Calculated properties

wurtzite GaN (P63mc), interstitial O, charge 0, atom: N with 1 O at 1.46 Å and 3 Ga at 1.89 to 2.11 Å, 1.5 Å from the defect
functional: r2SCAN meta-GGA
Bader charge of N (ground state): -0.96 e
change in the Bader charge of N (from the perfect crystal): 0.65 e

amorphous Al2O3 with 7.2 OH per 100 Å² of surface, MoCl5 adsorbed on a full inhibitor layer of dichlorodimethylsilane (bound by SiMe2Cl2 + H* → SiC2H6Cl* + HCl; 3.6 per nm²), less one molecule per cell,, A = 1.11 nm² per cell
functional: r²SCAN+rVV10
remark: not checked against measurements; one patch of a glass that a learned potential made; the slab has a lower form
molecular adsorption energy (negative if bound): -0.64 eV

low-density amorphous InGaZnO4 (5.53 g/cm³), Ga atom (bonded to 4 O; 3.72 Å from the defect) at interstitial H (charge +1; as a hydroxyl; nearest metals Zn at 2.5 Å, Zn at 2.5 Å, In at 2.8 Å, Zn at 3.4 Å and In at 3.5 Å)
functional: r2SCAN meta-GGA
remark: such values missed their lab check; a learned potential made the glass
quadrupole coupling C_Q of ⁷¹Ga: 19.6 MHz
field-gradient asymmetry η: 0.80

amorphous Al2O3 on amorphous Si3N4, mean line of the regular O atoms inside the amorphous Al2O3 in a stack
functional: PBEsol on HSE06 geometries
remark: one small model of the interface
standard deviation over atoms of the initial-state O 1s shift: 0.34 eV